Simulation summary

* C11b FeAl$_{2}$: r²SCAN net magnetic moment 0.00 μB/atom
* Na5Ca7Co4N12 (space group Pm): r²SCAN net magnetic moment 0.00 μB/atom
* TaW$_{6}$Ir (space group No. 129): r²SCAN net magnetic moment 0.00 μB/atom
* Ba$_{3}$LaNi$_{8}$SiAs$_{7}$ (space group No. 99): r²SCAN net magnetic moment 0.00 μB/atom